Relaxed structures from a DFT study of these cases:
- B on Si's site with added H near the interface of HfO2 on Si(001)
- B on Si's site near the interface of HfO2 on Si(001)

They can include metastable forms and reference structures, such as a clean host or a free molecule. Learned potentials proposed many of the starting structures, and made any amorphous part.

A periodic cell (BH4Hf39O90Si103, net moment 1 μB), relaxed in HSE06:
237
Lattice="10.8885 0 0 0 10.8885 0 -0.3885 -0.5417 31.6355" pbc="T T T"
O 1.341 9.357 0.193
O 1.171 4.123 0.326
Si 7.636 8.393 0.415
Si 0.172 10.486 0.421
Si 5.365 10.721 0.458
Si 2.404 3.072 0.578
Si 10.865 5.185 0.678
Si 2.399 8.234 0.735
Si 7.449 3.188 0.784
Si 5.84 4.978 0.752
Si 1.238 1.31 1.719
Si 9.332 9.485 1.713
Si 6.534 1.344 1.877
Si 3.977 4.115 1.949
Si 6.704 6.8 1.931
Si 3.93 9.523 1.923
Si 9.298 4.04 1.972
Si 1.141 6.747 1.99
Si 8.017 -0.015 3.129
Si 2.548 0.022 3.237
Si 10.729 2.61 3.173
Si 10.626 8.152 3.222
Si 5.212 2.666 3.308
Si 2.587 5.447 3.298
Si 5.282 8.129 3.255
Si 8.047 5.478 3.353
Si 6.67 9.522 4.542
Si 9.354 1.305 4.556
Si 1.192 4.019 4.556
Si 6.599 4.07 4.617
Si 3.912 6.811 4.648
Si 1.159 9.495 4.562
Si 3.869 1.351 4.674
Si 9.408 6.808 4.697
Si 5.288 -0.036 5.931
Si 10.699 -0.039 5.938
Si 8 2.691 5.919
Si 2.539 2.753 6.016
Si 5.215 5.403 6.012
Si 10.808 5.418 5.984
Si 2.498 8.116 5.983
Si 7.988 8.172 5.961
Si 1.16 1.344 7.282
Si 6.619 1.351 7.29
Si 9.379 4.052 7.258
Si 6.619 6.797 7.283
Si 3.908 9.49 7.265
Si 9.369 9.488 7.32
Si 3.747 4.212 7.462
Si 1.352 6.619 7.453
Si 2.547 -0.023 8.611
Si 5.224 2.736 8.636
Si 8.01 5.427 8.604
Si 10.756 8.082 8.641
Si 7.985 -0.022 8.669
Si 10.758 2.754 8.656
B 2.551 5.42 8.678
Si 5.2 8.087 8.651
Si 1.336 4.204 9.852
Si 3.768 6.619 9.853
Si 3.883 1.334 9.981
Si 9.38 1.375 9.98
Si 6.643 4.083 9.951
Si 9.362 6.755 9.997
Si 1.208 9.492 9.965
Si 6.575 9.471 9.985
Si -0.137 -0.004 11.311
Si 2.524 2.727 11.32
Si 8.015 2.753 11.321
Si -0.121 5.395 11.332
Si 5.246 5.411 11.302
Si 2.571 8.099 11.292
Si 7.936 8.088 11.33
Si 5.22 -0.039 11.355
Si 9.347 9.492 12.545
Si 6.578 1.425 12.587
Si 1.194 1.349 12.727
Si 3.935 4.026 12.672
Si 9.389 4.063 12.729
Si 6.593 6.723 12.736
Si 1.238 6.767 12.677
Si 3.871 9.457 12.722
Si 7.981 0.039 13.786
Si 10.682 8.146 13.919
Si 2.535 -0.034 14.125
Si -0.13 2.725 14.129
Si 5.267 2.693 14.097
Si 2.641 5.405 14.055
Si 7.989 5.372 14.137
Si 5.21 8.078 14.101
Si 6.663 9.589 15.114
Si 9.24 1.32 15.265
Si 9.453 6.768 15.358
Si 1.111 9.423 15.377
Si 3.953 1.295 15.504
Si 1.303 4.091 15.472
Si 6.593 4.029 15.55
Si 3.915 6.714 15.589
Si 8.104 8.349 16.405
Si 10.321 10.598 16.533
Si 1.976 7.617 16.604
Si 5.54 -0.015 16.719
Si 7.672 2.295 16.735
Si 0.321 5.865 16.678
Si 2.905 2.955 16.848
Si 5.138 5.202 17.067
O 9.17 9.487 17.168
O 6.624 1.115 17.265
O 6.98 7.666 17.311
O 4.029 4.01 17.5
H 8.36 2.833 17.934
O 4.997 9.91 17.943
O 10.592 0.408 17.999
H 2.182 8.046 18.006
O 2.337 2.305 18.23
O -0.037 5.418 18.186
O 5.721 5.753 18.495
Hf 5.977 7.997 19.023
Hf 9.231 10.227 19.293
Hf 1.005 1.397 19.44
O 7.724 8.973 19.401
O 1.681 10.3 19.532
O 3.912 7.899 19.567
Hf 3.686 10.008 19.702
O 10.581 2.836 19.769
O 8.086 0.886 19.878
O 4.34 1.068 19.939
Hf 10.124 4.854 19.947
O 8.589 6.142 19.857
O 5.98 3.013 20.051
Hf 3.953 3.173 20.235
O 10.11 8.751 20.306
O 2.493 4.569 20.487
Hf 6.839 4.951 20.455
O 8.518 3.773 20.645
O 5.497 9.729 20.612
O 6.523 7.113 20.719
O 10.493 0.381 20.758
Hf 6.254 0.889 20.782
O 2.098 1.987 21.046
O 4.823 5.061 21.058
Hf 3.346 6.624 21.137
Hf 8.38 7.848 21.166
Hf 9.219 2.007 21.369
O 0.344 5.281 21.533
Hf 0.86 9.585 21.47
O 1.525 7.651 21.577
O 2.951 10.078 21.623
O 7.621 9.896 21.89
O 7.328 1.926 22.191
O 4.046 2.889 22.251
Hf 1.662 3.82 22.281
O 4.432 7.676 22.322
O 9.146 6.368 22.426
O -0.218 2.823 22.549
O 6.91 4.947 22.499
O 5.243 0.472 22.644
Hf 3.193 0.867 22.744
Hf 5.703 9.122 22.762
O 3.043 5.448 22.933
O 10.2 8.75 22.855
Hf 0.166 6.775 22.999
O 1.095 -0.227 23.249
Hf 5.023 4.543 23.231
O 7.42 7.967 23.238
O 9.247 0.762 23.397
O 2.04 2.268 23.668
Hf 8.625 9.759 23.717
Hf 7.85 6.016 24.027
Hf 0.217 1.487 24.087
Hf 6.781 1.494 24.103
O 0.872 5.053 24.06
O 1.643 7.738 24.349
O 5.975 3.247 24.404
O 6.682 10.361 24.426
O 3.318 -0.251 24.492
O 5.751 5.996 24.523
O 9.944 6.656 24.844
O 4.986 8.592 24.764
Hf 2.621 6.002 24.953
O 3.678 4.258 25.091
O 8.557 4.425 25.231
Hf 1.672 9.586 25.271
O 0.261 2.864 25.545
O 5.135 1.338 25.608
O 8.868 9.615 25.708
O 0.744 0.411 25.788
O 7.992 1.517 25.771
Hf 10.527 4.808 25.777
O 7.668 7.054 25.845
Hf 4.797 10.274 25.903
Hf 5.694 7.258 26.112
Hf 4.395 3.007 26.405
O 3.673 6.834 26.493
O 1.426 5.667 26.553
Hf 9.431 7.777 26.575
O 0.359 8.726 26.729
O 3.068 9.5 26.786
Hf 7.82 3.286 26.872
O 5.957 4.171 26.918
O 6.237 9.19 27.058
Hf 8.035 -0.139 27.323
Hf 0.504 1.829 27.363
O 2.535 2.696 27.354
O 9.8 3.392 27.366
O 9.914 5.996 27.519
O 9.846 0.497 27.868
O 4.523 0.309 27.957
O 7.131 1.69 28.041
Hf 2.359 6.659 28.128
O 6.132 6.725 28.129
O 8.928 8.906 28.218
O 1.455 0.219 28.553
O 3.699 5.275 28.687
Hf -0.05 9.727 28.705
O 4.756 2.938 28.796
O 7.844 4.32 28.751
Hf 3.14 9.929 28.809
Hf 5.871 4.877 28.907
Hf 10.117 4.627 29.034
O 1.659 8.459 28.992
O 0.555 2.978 29.091
O 6.957 -0.459 29.194
Hf 2.528 3.612 29.177
O 1.229 5.361 29.193
Hf 6.367 8.473 29.195
Hf 5.664 1.152 29.292
O 4.387 8.44 29.251
O 7.482 7.374 30.523
O 10.243 10.246 30.535
O 4.455 -0.027 30.668
O 2.767 2.441 30.776
O 5.39 4.856 30.826
H 7.283 2.307 30.942
O 9.793 5.101 30.929
H 2.676 7.023 31.219
O 6.086 9.025 31.622

A periodic cell (BH5Hf39O90Si103, charge -2), relaxed in r2SCAN:
238
Lattice="10.8885 0 0 0 10.8885 0 -0.3885 -0.5417 31.6355" pbc="T T T"
O 1.305 9.337 0.15
O 1.184 4.127 0.255
Si 7.627 8.351 0.377
Si 0.157 10.486 0.426
Si 5.326 10.674 0.427
Si 2.416 3.081 0.578
Si 7.434 3.168 0.737
Si 5.816 4.957 0.739
Si -0.003 5.184 0.685
Si 2.361 8.21 0.712
Si 1.241 1.307 1.715
Si 9.31 9.469 1.685
Si 6.52 1.314 1.82
Si 9.301 4.014 1.942
Si 6.707 6.771 1.899
Si 3.903 9.494 1.893
Si 3.955 4.138 1.972
Si 1.165 6.716 2.022
Si 8.008 -0.024 3.104
Si 2.535 -0.003 3.232
Si 10.741 2.614 3.178
Si 5.302 8.132 3.189
Si 10.606 8.127 3.196
Si 5.196 2.633 3.271
Si 8.039 5.442 3.338
Si 2.678 5.535 3.391
Si 9.353 1.295 4.543
Si 1.225 4.044 4.535
Si 6.663 9.509 4.512
Si 6.598 4.008 4.602
Si 1.111 9.482 4.553
Si 3.862 1.33 4.667
Si 9.399 6.781 4.687
Si 4.097 6.978 4.846
H 5.047 7.921 5.842
Si 5.272 -0.069 5.916
Si 10.673 -0.053 5.931
Si 7.998 2.656 5.913
Si 7.963 8.139 5.939
Si 2.523 2.73 6.002
Si 5.238 5.301 6.024
Si 10.798 5.391 5.975
Si 2.416 8.125 5.993
Si 1.149 1.321 7.285
Si 6.601 1.321 7.287
Si 9.367 4.03 7.262
Si 6.598 6.765 7.27
Si 3.891 9.456 7.253
Si 9.349 9.453 7.313
Si 3.742 4.162 7.475
Si 1.319 6.603 7.465
Si 2.549 -0.038 8.604
Si 5.219 2.704 8.649
Si 10.749 2.732 8.649
Si 8.009 5.416 8.599
Si 5.188 8.06 8.637
Si 7.972 -0.053 8.663
B 2.546 5.399 8.664
Si 10.739 8.063 8.65
Si 1.328 4.185 9.862
Si 3.764 6.601 9.865
Si 3.873 1.309 10.004
Si 9.369 1.35 9.985
Si 6.647 4.064 9.96
Si 9.352 6.734 10.018
Si 6.56 9.442 9.993
Si 1.204 9.48 9.971
Si -0.14 -0.022 11.313
Si 2.524 2.716 11.325
Si 8.011 2.732 11.323
Si -0.119 5.382 11.336
Si 5.244 5.39 11.303
Si 2.565 8.083 11.292
Si 7.929 8.069 11.336
Si 5.216 -0.062 11.359
Si 6.575 1.405 12.606
Si 9.34 9.481 12.56
Si 1.192 1.337 12.739
Si 3.931 4.016 12.696
Si 9.389 4.047 12.742
Si 1.234 6.759 12.697
Si 3.869 9.437 12.739
Si 6.585 6.705 12.752
Si 7.98 0.027 13.795
Si 10.681 8.137 13.931
Si 2.537 -0.044 14.136
Si -0.126 2.714 14.145
Si 5.262 2.68 14.111
Si 2.644 5.4 14.072
Si 7.991 5.356 14.146
Si 5.212 8.063 14.119
Si 6.677 9.573 15.138
Si 9.24 1.306 15.284
Si 9.459 6.751 15.379
Si 1.115 9.415 15.399
Si 3.955 1.279 15.543
Si 1.314 4.079 15.505
Si 6.598 4.011 15.576
Si 3.918 6.707 15.627
Si 8.12 8.331 16.415
Si 10.33 10.593 16.544
Si 1.976 7.613 16.637
Si 5.553 -0.03 16.735
Si 0.33 5.857 16.697
Si 7.678 2.281 16.762
Si 2.919 2.949 16.879
Si 5.151 5.19 17.091
O 9.182 9.476 17.201
O 6.633 1.096 17.32
O 7.003 7.64 17.34
O 4.047 3.995 17.579
O 10.594 0.417 18.018
H 8.371 2.825 17.959
H 2.15 8.046 18.045
O 5.016 9.882 17.973
O -0.025 5.424 18.221
O 2.36 2.324 18.294
O 5.741 5.745 18.529
Hf 5.978 7.999 19.016
Hf 9.227 10.23 19.299
Hf 0.995 1.397 19.449
O 7.711 8.989 19.415
O 1.679 10.299 19.55
O 3.912 7.894 19.584
Hf 3.686 10.004 19.704
O 10.578 2.843 19.783
O 8.085 0.898 19.886
O 4.329 1.07 19.933
O 8.586 6.157 19.864
O 5.971 3.017 20.048
Hf 10.123 4.865 19.964
Hf 3.932 3.178 20.184
O 10.108 8.753 20.319
Hf 6.829 4.965 20.438
O 2.479 4.573 20.482
O 8.506 3.781 20.648
O 5.488 9.743 20.638
O 6.515 7.131 20.736
O 10.487 0.384 20.781
Hf 6.247 0.912 20.779
O 4.815 5.073 21.05
O 2.081 1.979 21.065
Hf 3.345 6.631 21.143
Hf 8.373 7.857 21.178
Hf 9.216 2.017 21.377
Hf 0.863 9.596 21.484
O 0.347 5.29 21.55
O 1.525 7.659 21.583
O 2.958 10.08 21.64
O 7.628 9.907 21.899
O 7.324 1.947 22.191
O 4.031 2.906 22.231
Hf 1.673 3.823 22.285
O 4.431 7.679 22.338
O 9.148 6.373 22.436
O 6.907 4.965 22.492
O 5.246 0.498 22.649
O -0.221 2.838 22.56
Hf 3.2 0.885 22.744
Hf 5.701 9.137 22.766
O 3.038 5.45 22.941
O 10.205 8.759 22.877
Hf 0.173 6.781 23.012
Hf 5.021 4.548 23.221
O 1.087 -0.213 23.258
O 7.416 7.974 23.25
O 9.23 0.78 23.415
O 2.045 2.281 23.687
Hf 8.628 9.766 23.729
Hf 7.849 6.019 24.033
Hf 0.215 1.503 24.1
Hf 6.803 1.504 24.11
O 0.873 5.059 24.075
O 1.658 7.748 24.35
O 5.981 3.253 24.378
O 6.679 10.372 24.431
O 3.318 -0.224 24.497
O 5.746 6.003 24.525
O 4.977 8.609 24.766
O 9.953 6.673 24.856
Hf 2.629 6.01 24.972
O 3.681 4.261 25.11
O 8.561 4.436 25.239
Hf 1.668 9.596 25.279
O 5.153 1.355 25.627
O 0.266 2.885 25.552
O 8.854 9.633 25.721
O 0.742 0.427 25.799
O 8.005 1.531 25.784
Hf 10.537 4.831 25.797
O 7.672 7.067 25.846
Hf 4.785 10.292 25.916
Hf 5.697 7.275 26.11
Hf 4.4 3.013 26.434
O 3.685 6.856 26.496
O 1.435 5.696 26.574
Hf 9.434 7.793 26.59
O 0.356 8.743 26.714
O 3.054 9.521 26.792
Hf 7.832 3.293 26.889
O 5.975 4.183 26.91
O 6.227 9.203 27.067
Hf 8.025 -0.136 27.345
Hf 0.503 1.848 27.376
O 2.533 2.705 27.365
O 9.811 3.411 27.379
O 9.911 6.019 27.536
O 9.835 0.524 27.874
O 4.516 0.32 27.966
O 7.122 1.694 28.054
O 6.14 6.732 28.118
Hf 2.411 6.707 28.164
O 8.931 8.926 28.229
O 1.452 0.245 28.558
O 3.721 5.278 28.67
Hf -0.06 9.749 28.728
O 4.765 2.944 28.779
O 7.855 4.326 28.766
Hf 3.127 9.956 28.844
Hf 5.888 4.89 28.912
O 1.626 8.492 29.004
O 0.563 2.996 29.106
Hf 10.143 4.655 29.057
O 6.935 -0.465 29.21
Hf 2.536 3.629 29.192
O 1.251 5.394 29.201
O 4.297 8.352 29.167
Hf 6.304 8.469 29.214
Hf 5.66 1.164 29.319
O 7.467 7.342 30.468
O 10.227 10.284 30.535
O 4.394 -0.104 30.605
O 2.801 2.438 30.767
O 5.36 4.862 30.808
H 7.232 2.294 30.876
O 9.805 5.136 30.935
H 2.634 7.006 31.182
O 6.031 8.962 31.534

A periodic cell (BH5Hf39O90Si103, charge -2), relaxed in r2SCAN:
238
Lattice="10.8885 0 0 0 10.8885 0 -0.3885 -0.5417 31.6355" pbc="T T T"
O 1.309 9.358 0.158
O 1.177 4.171 0.255
Si 7.603 8.378 0.394
Si 0.144 10.494 0.416
Si 5.325 10.706 0.438
Si 2.386 3.094 0.554
Si 7.411 3.183 0.747
Si 5.797 4.976 0.729
Si 10.852 5.204 0.666
Si 2.37 8.238 0.72
Si 1.215 1.339 1.684
Si 9.298 9.484 1.692
Si 6.505 1.335 1.85
Si 9.276 4.038 1.936
Si 6.644 6.801 1.902
Si 3.898 9.527 1.914
Si 3.952 4.113 1.95
Si 1.121 6.754 1.989
Si 7.993 -0.016 3.119
Si 2.53 0.067 3.194
Si 10.706 2.617 3.158
Si 10.602 8.162 3.204
Si 5.195 2.659 3.305
Si 2.568 5.45 3.301
Si 7.996 5.476 3.306
Si 5.25 8.131 3.252
Si 1.136 9.548 4.509
Si 6.648 9.516 4.545
Si 9.339 1.311 4.556
Si 1.189 4.005 4.562
Si 6.583 4.066 4.619
Si 9.354 6.808 4.65
Si 3.855 1.346 4.682
Si 3.901 6.799 4.664
Si 5.273 -0.045 5.938
Si 10.686 -0.031 5.938
Si 7.994 2.69 5.925
Si 10.706 5.387 5.9
Si 2.503 8.219 5.89
Si 2.539 2.744 6.033
Si 5.207 5.391 6.031
Si 7.973 8.166 5.959
Si 1.003 6.955 7.147
Si 1.159 1.332 7.301
Si 6.622 1.335 7.305
Si 9.376 4.033 7.292
Si 6.621 6.785 7.302
Si 3.91 9.478 7.297
Si 9.325 9.519 7.324
Si 3.819 4.125 7.512
H 2.039 5.968 8.119
Si 2.552 -0.036 8.626
Si 8.018 5.417 8.618
Si 7.969 -0.016 8.674
Si 5.264 2.686 8.665
Si 10.771 2.738 8.675
Si 5.204 8.059 8.668
Si 10.666 8.165 8.676
B 2.767 5.189 8.884
Si 3.902 1.302 10.019
Si 9.39 1.355 10.005
Si 1.369 4.11 9.951
Si 6.668 4.058 9.985
Si 3.856 6.573 9.954
Si 9.377 6.73 10.031
Si 6.584 9.449 10.009
Si 1.229 9.47 9.998
Si -0.119 -0.023 11.323
Si 8.04 2.73 11.34
Si -0.087 5.376 11.343
Si 2.591 8.064 11.304
Si 7.954 8.066 11.343
Si 5.238 -0.068 11.372
Si 2.556 2.67 11.38
Si 5.302 5.374 11.366
Si 6.597 1.402 12.616
Si 9.37 9.47 12.567
Si 3.968 3.99 12.726
Si 1.263 6.745 12.714
Si 3.895 9.423 12.749
Si 1.214 1.307 12.776
Si 9.422 4.04 12.753
Si 6.636 6.7 12.787
Si 8.008 0.02 13.784
Si 10.708 8.124 13.924
Si 5.292 2.662 14.129
Si 2.677 5.377 14.079
Si 5.239 8.054 14.123
Si 2.562 -0.073 14.154
Si -0.1 2.704 14.154
Si 8.037 5.345 14.165
Si 6.696 9.575 15.133
Si 9.256 1.299 15.28
Si 9.492 6.751 15.386
Si 1.131 9.396 15.403
Si 1.335 4.073 15.514
Si 3.975 1.266 15.554
Si 6.626 3.999 15.583
Si 3.945 6.693 15.628
Si 8.139 8.328 16.401
Si 10.347 10.585 16.53
Si 2 7.602 16.633
Si 5.575 -0.038 16.734
Si 0.354 5.857 16.695
Si 7.702 2.267 16.762
Si 2.941 2.945 16.879
Si 5.173 5.177 17.085
O 9.195 9.475 17.195
O 6.656 1.085 17.328
O 7.027 7.631 17.332
O 4.07 3.986 17.594
O 10.611 0.412 18.008
H 8.402 2.809 17.956
H 2.178 8.046 18.037
O 5.037 9.87 17.974
O -0.008 5.418 18.219
O 2.384 2.326 18.304
O 5.763 5.739 18.524
Hf 5.989 7.992 18.994
Hf 9.234 10.227 19.281
Hf 1 1.392 19.435
O 7.714 8.99 19.409
O 1.687 10.295 19.545
O 3.922 7.887 19.578
Hf 3.694 9.995 19.693
O 10.585 2.839 19.779
O 8.092 0.893 19.879
O 4.332 1.063 19.929
O 8.593 6.158 19.856
O 5.971 3.012 20.038
Hf 10.128 4.862 19.95
Hf 3.931 3.171 20.155
O 10.112 8.752 20.306
Hf 6.83 4.964 20.421
O 2.48 4.566 20.472
O 8.507 3.777 20.631
O 5.488 9.741 20.64
O 6.52 7.13 20.726
O 10.493 0.38 20.771
Hf 6.252 0.909 20.767
O 4.815 5.07 21.035
O 2.082 1.97 21.059
Hf 3.348 6.626 21.129
Hf 8.377 7.854 21.163
Hf 9.22 2.016 21.361
O 0.348 5.285 21.541
Hf 0.866 9.592 21.471
O 1.526 7.655 21.575
O 2.961 10.076 21.634
O 7.623 9.911 21.896
O 7.327 1.948 22.178
O 4.03 2.904 22.216
Hf 1.675 3.815 22.27
O 4.431 7.672 22.331
O 9.145 6.368 22.426
O 6.904 4.962 22.481
O 5.25 0.502 22.646
O -0.219 2.832 22.552
Hf 3.204 0.887 22.727
Hf 5.699 9.132 22.752
O 3.038 5.443 22.93
O 10.198 8.753 22.862
Hf 0.17 6.776 22.998
Hf 5.021 4.539 23.203
O 7.412 7.972 23.241
O 1.082 -0.227 23.255
O 9.229 0.777 23.408
O 2.047 2.274 23.679
Hf 8.626 9.764 23.716
Hf 7.839 6.019 24.016
Hf 0.216 1.496 24.086
Hf 6.797 1.499 24.09
O 0.87 5.055 24.064
O 1.653 7.743 24.343
O 5.988 3.253 24.371
O 6.673 10.368 24.43
O 3.314 -0.23 24.488
O 5.733 6 24.515
O 9.946 6.67 24.845
O 4.97 8.605 24.759
Hf 2.626 6.002 24.953
O 3.673 4.251 25.1
O 8.552 4.433 25.222
Hf 1.667 9.594 25.265
O 0.256 2.877 25.541
O 5.143 1.355 25.611
O 8.855 9.629 25.71
O 0.736 0.42 25.794
O 7.996 1.525 25.773
Hf 10.526 4.824 25.777
O 7.662 7.061 25.838
Hf 4.785 10.291 25.902
Hf 5.686 7.27 26.098
Hf 4.385 3.006 26.424
O 3.672 6.85 26.488
O 1.424 5.684 26.556
Hf 9.423 7.79 26.575
O 0.354 8.731 26.716
O 3.054 9.516 26.787
Hf 7.813 3.293 26.863
O 5.954 4.186 26.898
O 6.229 9.207 27.057
Hf 8.013 -0.133 27.325
Hf 0.487 1.842 27.364
O 2.515 2.703 27.354
O 9.79 3.402 27.363
O 9.9 6.011 27.519
O 9.825 0.514 27.865
O 4.507 0.329 27.955
O 7.109 1.701 28.037
Hf 2.372 6.696 28.135
O 6.129 6.738 28.114
O 8.915 8.916 28.22
O 1.44 0.24 28.553
O 7.839 4.33 28.749
O 3.695 5.289 28.666
Hf -0.067 9.74 28.71
O 4.745 2.951 28.771
Hf 3.125 9.954 28.829
Hf 5.87 4.894 28.894
Hf 10.112 4.648 29.036
O 1.631 8.485 28.998
O 0.541 2.993 29.095
O 6.933 -0.451 29.2
Hf 2.514 3.635 29.173
O 1.222 5.391 29.187
O 4.33 8.398 29.197
Hf 6.325 8.478 29.202
Hf 5.649 1.171 29.304
O 7.455 7.354 30.493
O 10.211 10.266 30.522
O 4.397 -0.063 30.625
O 2.775 2.449 30.753
O 5.35 4.865 30.796
H 7.21 2.293 30.889
O 9.772 5.142 30.916
H 2.65 7.028 31.198
O 6.04 9.006 31.552

A periodic cell (BH5Hf39O90Si103, charge -2), relaxed in r2SCAN:
238
Lattice="10.8885 0 0 0 10.8885 0 -0.3885 -0.5417 31.6355" pbc="T T T"
O 1.334 9.312 0.153
O 1.231 4.129 0.25
Si 7.645 8.349 0.388
Si 0.175 10.453 0.419
Si 5.355 10.67 0.432
Si 2.432 3.044 0.551
Si 7.456 3.148 0.736
Si 5.85 4.951 0.737
Si 0.011 5.155 0.661
Si 2.391 8.177 0.694
Si 1.257 1.28 1.698
Si 9.334 9.448 1.703
Si 6.541 1.302 1.836
Si 9.336 3.987 1.92
Si 3.992 4.085 1.936
Si 6.729 6.763 1.917
Si 3.937 9.444 1.883
Si 1.15 6.713 1.995
Si 8.023 -0.045 3.119
Si 2.566 -0.046 3.188
Si 10.748 2.577 3.164
Si 5.297 8.086 3.246
Si 10.635 8.123 3.225
Si 5.232 2.629 3.282
Si 2.602 5.415 3.298
Si 8.107 5.44 3.303
Si 6.675 9.488 4.543
Si 3.89 1.277 4.618
Si 9.372 1.279 4.558
Si 1.194 4.001 4.565
Si 6.658 4.035 4.564
Si 1.169 9.47 4.566
Si 3.915 6.787 4.659
Si 9.42 6.774 4.703
Si 5.3 -0.063 5.932
Si 10.711 -0.057 5.946
Si 2.532 2.629 5.93
Si 8.022 2.668 5.919
Si 5.325 5.397 5.926
Si -0.07 5.404 6.005
Si 2.505 8.097 5.998
Si 7.995 8.143 5.962
Si 4.098 3.844 7.154
Si 1.159 1.328 7.316
Si 6.667 1.297 7.296
Si 9.383 4.04 7.277
Si 6.625 6.788 7.316
Si 3.912 9.48 7.284
Si 9.368 9.475 7.335
Si 1.285 6.681 7.502
H 3.103 4.87 8.12
Si 2.553 -0.031 8.628
Si 8.018 5.422 8.622
Si 8.01 -0.052 8.675
Si 5.327 2.631 8.677
Si 10.761 2.757 8.673
Si 5.194 8.079 8.667
Si 10.725 8.107 8.672
B 2.347 5.627 8.879
Si 1.26 4.232 9.949
Si 3.874 1.333 10.019
Si 9.378 1.376 10.004
Si 6.644 4.093 9.986
Si 3.742 6.694 9.952
Si 9.351 6.764 10.04
Si 1.199 9.502 10.004
Si 6.57 9.468 10.009
Si 10.747 0.011 11.33
Si 2.52 2.749 11.331
Si 8.014 2.757 11.337
Si 5.23 5.419 11.315
Si 5.217 -0.036 11.368
Si 10.734 5.418 11.397
Si 2.553 8.14 11.359
Si 7.925 8.096 11.35
Si 6.565 1.439 12.609
Si 9.338 9.508 12.573
Si 3.929 4.036 12.708
Si 1.228 6.786 12.739
Si 1.187 1.373 12.753
Si 9.366 4.073 12.781
Si 6.575 6.734 12.763
Si 3.867 9.488 12.778
Si 7.975 0.06 13.786
Si 10.67 8.166 13.94
Si 5.256 2.702 14.112
Si 2.639 5.423 14.08
Si 5.207 8.092 14.128
Si 2.528 0.006 14.156
Si -0.13 2.741 14.159
Si 7.965 5.385 14.165
Si 6.672 9.607 15.134
Si 9.228 1.332 15.285
Si 9.452 6.777 15.382
Si 1.104 9.447 15.398
Si 1.311 4.107 15.516
Si 3.953 1.313 15.559
Si 6.581 4.029 15.586
Si 3.916 6.729 15.632
Si 8.111 8.357 16.403
Si 10.319 -0.271 16.531
Si 1.971 7.641 16.623
Si 5.549 -0.006 16.732
Si 0.328 5.889 16.69
Si 7.668 2.302 16.761
Si 2.914 2.978 16.886
Si 5.146 5.21 17.092
O 9.173 9.5 17.197
O 6.627 1.117 17.329
O 6.996 7.662 17.331
O 4.036 4.026 17.604
O 10.59 0.435 18.012
H 8.366 2.852 17.954
H 2.156 8.088 18.026
O 5.012 9.898 17.969
O -0.032 5.444 18.215
O 2.366 2.348 18.31
O 5.746 5.764 18.529
Hf 5.975 8.011 19.005
Hf 9.223 10.238 19.284
Hf 0.986 1.403 19.437
O 7.707 8.997 19.412
O 1.672 10.306 19.543
O 3.907 7.9 19.579
Hf 3.678 10.007 19.689
O 10.574 2.852 19.78
O 8.078 0.902 19.881
O 4.315 1.075 19.932
Hf 10.115 4.874 19.946
O 8.577 6.167 19.855
O 5.958 3.023 20.034
Hf 3.917 3.183 20.15
O 10.104 8.76 20.306
Hf 6.819 4.975 20.42
O 2.469 4.578 20.475
O 8.495 3.788 20.629
O 5.479 9.752 20.631
O 6.508 7.144 20.735
O 10.481 0.391 20.775
Hf 6.236 0.925 20.763
O 4.806 5.079 21.036
O 2.07 1.982 21.06
Hf 3.338 6.634 21.128
Hf 8.37 7.862 21.166
Hf 9.208 2.027 21.361
O 0.337 5.29 21.54
Hf 0.856 9.598 21.471
O 1.516 7.661 21.576
O 2.949 10.085 21.631
O 7.619 9.905 21.896
O 7.316 1.957 22.178
O 4.024 2.908 22.213
Hf 1.664 3.82 22.27
O 4.418 7.683 22.331
O 9.138 6.37 22.426
O 6.895 4.964 22.48
O 5.245 0.505 22.643
O -0.23 2.837 22.556
Hf 3.199 0.892 22.725
Hf 5.695 9.134 22.748
O 3.032 5.449 22.93
O 10.191 8.754 22.862
Hf 0.163 6.778 22.997
Hf 5.012 4.541 23.201
O 7.407 7.972 23.248
O 1.073 -0.227 23.259
O 9.216 0.78 23.411
O 2.039 2.275 23.677
Hf 8.621 9.764 23.718
Hf 7.834 6.016 24.016
Hf 0.208 1.496 24.085
Hf 6.796 1.5 24.091
O 0.866 5.056 24.062
O 1.649 7.744 24.344
O 5.973 3.25 24.373
O 6.667 10.37 24.428
O 3.314 -0.228 24.486
O 5.73 5.998 24.516
O 9.944 6.668 24.845
O 4.97 8.6 24.76
Hf 2.624 6.005 24.952
O 3.668 4.252 25.095
O 8.551 4.428 25.222
Hf 1.668 9.595 25.262
O 0.26 2.875 25.542
O 5.147 1.351 25.616
O 8.851 9.625 25.711
O 0.733 0.418 25.792
O 7.996 1.523 25.774
Hf 10.526 4.82 25.775
O 7.661 7.053 25.842
Hf 4.788 10.287 25.899
Hf 5.686 7.267 26.101
Hf 4.392 3.009 26.415
O 3.675 6.839 26.493
O 1.424 5.68 26.555
Hf 9.422 7.784 26.575
O 0.35 8.732 26.714
O 3.057 9.509 26.784
Hf 7.817 3.288 26.867
O 5.96 4.184 26.9
O 6.231 9.202 27.058
Hf 8.016 -0.137 27.328
Hf 0.493 1.834 27.363
O 2.524 2.699 27.354
O 9.795 3.393 27.364
O 9.903 6.005 27.519
O 9.829 0.507 27.869
O 4.51 0.32 27.957
O 7.113 1.695 28.041
Hf 2.376 6.678 28.138
O 6.134 6.729 28.116
O 8.915 8.908 28.221
O 1.448 0.228 28.549
O 3.702 5.276 28.681
Hf -0.06 9.73 28.704
O 4.755 2.946 28.773
O 7.846 4.323 28.752
Hf 3.133 9.938 28.824
Hf 5.877 4.886 28.9
Hf 10.118 4.636 29.034
O 1.64 8.47 28.99
O 0.548 2.978 29.097
O 6.94 -0.458 29.201
Hf 2.523 3.614 29.178
O 1.227 5.371 29.182
O 4.348 8.394 29.204
Hf 6.345 8.467 29.205
Hf 5.651 1.161 29.305
O 7.49 7.333 30.484
O 10.236 10.233 30.529
O 4.421 -0.085 30.631
O 2.802 2.398 30.74
O 5.386 4.858 30.81
H 7.257 2.273 30.879
O 9.808 5.108 30.923
H 2.631 6.96 31.155
O 6.077 8.976 31.547
